Simulation summary

Within r2SCAN meta-GGA, orthorhombic ordered InTe0.5S0.5 (space group Pmn21) (+1% [001] uniaxial strain) is found to have a calculated smallest direct gap of 1.583 eV.

wurtzite AlP (+2% equibiaxial strain in (0001), other strain components zero) was studied in r2SCAN meta-GGA, where its energy relative to the unstrained structure equals 11.13 meV atom⁻¹ and its half-trace of the in-plane stress tensor (compression negative) equals 4.184 GPa.

tetragonal MgGa2PbN4 (space group I-42m) was studied in mTASK, where its electron effective mass m* equals 0.16 mₑ.

Within MN12-SX, hexagonal Ag5Si (space group P-62m) is found to have a calculated E_g of 0.00 eV.

Within EAM (force field), trigonal Ag2Al7 (space group P-31m) is found to have a lowest q = 0 optical phonon frequency ν_opt (minus sign if imaginary) of 81.54 cm⁻¹.

Within rSCAN, orthorhombic ordered Sn0.125Si0.875 (space group Amm2) is found to have a calculated smallest direct gap of 0.519 eV.

trigonal In2Ga2STe3 (space group P3m1) (+3% equibiaxial strain in (0001), other strain components zero) was studied in r2SCAN+D3(BJ), where its mean nearest-neighbor separation equals 2.643 Å, its minimum first-shell coordination distance d_min of Ga equals 2.441 Å and its longest Ga–X distance (X = first-shell neighbor) equals 2.709 Å.

AgGaBr4 (space group C2) was studied in r2SCAN+D4, where its max. Γ phonon freq. (computed cell) equals 278.3 cm⁻¹.

Within r2SCAN+D3(BJ), orthorhombic KRbZnSe2 (space group Ima2) is found to have an E_form of -1.23 eV per atom.

monoclinic ordered Ta0.25Nb0.75 (space group P2/m) was studied in MS-PBEl, where its density of states within about 0.2 eV of the Fermi energy equals 1.476 states/eV per atom and its mean Fermi speed equals 4.121 10⁵ m/s.

Within HSE06 hybrid DFT, rhombohedral SnGe2C5 (space group R3m) (remark: doubtful: it includes the strain energy of another functional's geometry) is found to have an E_form of 1.08 eV per atom.

tetragonal Mg2AuRh (space group P4/mmm) was studied in HSE06 hybrid DFT (remark: doubtful), where its mean Fermi speed equals 7.778 10⁵ m/s.